First-principles data

When the Sr–Sc complex (Sr$_\text{Hf}$–Sc$_\text{Hf}$) in ordered Hf$_{0.5}$Zr$_{0.5}$O$_2$ in No. 7 (polar orthorhombic phase, Hf and Zr in alternate (001) planes, charge 0, spin 1/2, about C1 symmetry, nucleus: Zr with 7 O at 2.01 to 2.29 Å, 4.04 Å from the atom with the most spin) is calculated with HSE06 (remark: a lower, rearranged state exists), the net f spin on the atom (in its PAW sphere) is 0.001 electrons. We ran HSE06 on the Sb–Pt complex (Sb$_\text{Si}$–Pt$_\text{Si}$) in elemental silicon (charge 0, spin 1/2, about Cs symmetry, nucleus: Sb with 3 Si at 2.52 to 2.53 Å and 1 Pt at 2.55 Å, part of the defect, 2.55 Å from the atom with the most spin) and found that its net f spin on the atom (in its PAW sphere) is 0.001 electrons.